Calculated properties

crystal & space group & system & method & remark & result & lab value \\
\hline
trigonal HfNbAlC & P-3m1, trigonal & B_C (next to 6 Nb), 1 in 8 & r²SCAN & doubtful: it includes the strain energy of another functional's geometry & substitution energy 0.27 eV & - \\
RuGeS & Pmn21 & Mn substituting for Ru, 25% Mn & r²SCAN & - & net spin moment of the cell 2.947 μB; largest spin moment on one atom 3.118 μB & - \\
MoVS3Te & Pm & sheet, 1 layer & PBE+D3(BJ) & - & cleavage energy 0.62 J/m2 & - \\
orthorhombic HfTaNbC3 & Imm2, orthorhombic & (010) surface, 4.5 Å film & PBEsol & - & density of states within about 0.2 eV of the Fermi level 0.388 states/eV per atom & - \\
antifluorite Li2Se & - & (111) surface, 17.2 Å film & PET-OMat-S (machine-learned potential) & - & surface energy 0.28 J/m2 & - \\
rhombohedral Ca2NBr & R-3m, rhombohedral & (11-20) surface, 5.5 Å film & PBE+D4 & - & ionization potential 2.89 eV & - \\
NaBiO2 & C2/c & (001) surface, 7.2 Å film & PBE & - & mean distance to the nearest neighbour 2.215 Å; distance between the film's outermost nuclei 4.898 Å; shortest distance between two atoms 2.055 Å & - \\
BaCd2Sb2 & P-3m1 & neutral Cd vacancy, 30-atom cell & PBE & - & mean outward shift of the defect site's first shell of neighbours -0.039 Å; largest shift of a host atom 0.109 Å & - \\
trigonal Zr2NbN3 & P-3m1, trigonal & (10-10) surface, 8.3 Å film & SevenNet-0 (machine-learned potential) & - & surface energy 1.89 J/m2 & - \\
rock-salt AgCl & Fm-3m & (110) surface, 15.4 Å film & PBEsol & - & electron affinity 4.70 eV & AgCl (Fm-3m): electron affinity 3 eV \\
TiVSiGe & Cm & - & PET-OMat-S (machine-learned potential) & - & shear modulus (Hill average) 59.09 GPa; Young's modulus (Hill average) 155.0 GPa; highest zone-centre vibration of the computed cell 402.7 cm⁻¹; energy of mixing from TiVGe2 and TiVSi2 in the Pmm2 structure 11.32 meV/atom; Poisson's ratio (Hill average) 0.311; longitudinal speed of sound in a polycrystal 6.204 km/s & - \\
monoclinic HfSnS2Se2 & Pm, monoclinic & - & PBE+D3(BJ) & - & mean spacing of the layers 5.976 Å & - \\
monoclinic AlGaCl6 & C2, monoclinic & - & LDA & - & hole mass (harmonic mean over directions) 1.418 m_e; energy of mixing from AlCl3 and GaCl3 in the C2/m structure 0.491 meV/atom & - \\
trigonal GaAlSb2 & P3m1, trigonal & (11-20) surface, 8.7 Å film & r²SCAN & - & ionization potential 5.12 eV & - \\
triclinic Hg2Mg3Zn3S4Se4 & P1, triclinic & - & PBE & - & volume 24.6 Å³/atom & - \\
MoSTe & P-3m1 & sheet, 2 layers & PBE+D3(BJ) & - & mean distance to the nearest neighbour 2.516 Å; height between the outermost atoms 10.06 Å; mean spacing of the layers 6.813 Å & - \\
ε-HfH2 & I4/mmm & neutral H vacancy, 24-atom cell, H-rich & r²SCAN & - & formation energy 0.63 eV & - \\
tetragonal CoNiCu & I4mm, tetragonal & - & r²SCAN & - & magnetic moment 0.82 μB/atom & - \\
triclinic SnPbSi10Ge12 & P1, triclinic & neutral Va_Ge (site 6 of 12), 24-atom cell & r²SCAN & - & calculated gap between filled and empty levels 0.000 eV & - \\
HfGeO4 & I41/a & Sb substituting for Ge, 1 in 4 & r²SCAN & doubtful: it includes the strain energy of another functional's geometry & substitution energy 2.96 eV & - \\
rhombohedral Cu3TaTe3Se & R3m, rhombohedral & - & PET-OMat-S+D3(BJ) (machine-learned potential) & - & bulk modulus 35 GPa & - \\
trigonal Hf3Zr2Se10 & P-3m1, trigonal & P_Se (site 1 of 5), 1 in 30 & PET-OMat-S+D3(BJ) (machine-learned potential) & - & substitution energy 1.89 eV & - \\
tetragonal InGa2N3 & I-4m2, tetragonal & Ge_Ga, under +2% of biaxial strain in the (001) plane (on the ordered crystal's own axes), 1 in 10 & PBEsol & - & calculated widest gap near the Fermi level 0.534 eV; calculated gap between filled and empty levels 0.000 eV & - \\
orthorhombic HfVN2 & Pmmn, orthorhombic & - & PBE & - & formation energy -1.26 eV/atom & - \\
monoclinic Al2Ga2PBi2Sb & C2, monoclinic & - & PBEsol+D3 & doubtful: it includes the strain energy of another functional's geometry & formation energy -0.07 eV/atom & - \\
monoclinic MgSiO3 & C2/m, monoclinic & (100) surface, 6.2 Å film & vdW-DF & - & calculated smallest direct gap 5.223 eV & bulk MgSiO3 (enstatite, Pbca): band gap 8.8 eV (300 K, normal-incidence specular reflectance) \\
cubic CdHg3Se4 & P-43m, cubic & - & PBE & - & volume 30.6 Å³/atom & - \\
GdCl3 & P63/m & (0001) surface, 6.1 Å film & PBE & - & ionization potential 7.11 eV & - \\
orthorhombic Ag3Sn & Pmmn, orthorhombic & (100) surface, 9.5 Å film & PBE & - & calculated band gap 0.00 eV & bulk Ag3Sn (Pmmn): band gap 0 eV (a metal, no gap) \\
orthorhombic MgZn4O5 & Imm2, orthorhombic & Fe_Zn (site 2 of 2), 25% Fe & PBEsol & - & lattice constant a 3.177 Å; lattice constant b 16.24 Å; lattice constant c 4.606 Å; mean distance from the doped site to its 4 nearest neighbours 1.988 Å; change in volume per atom 0.328 % & - \\
trigonal SnSi2Ge3 & P3m1, trigonal & - & GFN1-xTB (tight binding) & - & shear modulus (Hill average) 30.89 GPa; Young's modulus (Hill average) 80.67 GPa; elastic constant C11 113.3 GPa; elastic constant C12 47.81 GPa; elastic constant C13 43.12 GPa; elastic constant C33 128.7 GPa & - \\
tetragonal Fe5Co4Ni & P4/mmm, tetragonal & - & PBEsol & - & lattice constant a 2.820 Å; lattice constant c 13.80 Å & - \\